compound	symmetry	method	result
NiTaGe	P4/nmm, No. 129	DFT-r2SCAN	Ta 5d projected DOS at the Fermi level (states/eV per Ta atom) 0.73; Ni 3d projected DOS at the Fermi level (states/eV per Ni atom) 0.48; Ge 4s projected DOS at the Fermi level (states/eV per Ge atom) 0.012; Ge 4p projected DOS at the Fermi level (states/eV per Ge atom) 0.083
B19′ CuZr martensite	-	DFT-r2SCAN	Zr 4d projected DOS at the Fermi level (states/eV per Zr atom) 1.27; Cu 3d projected DOS at the Fermi level (states/eV per Cu atom) 0.16